Simulation summary

## TeF6 (space group Im-3m), at 6 GPa
r2SCAN+D3(BJ) results
volume: 14 A^3/atom

## Nb6GaAl (space group P-6m2)
GGA-PBEsol results
volume: 17 A^3/atom